Calculated properties

1. Sr4Ga10Sn13 (I-43m): DFT (PBEsol) net moment 0.00 μB/atom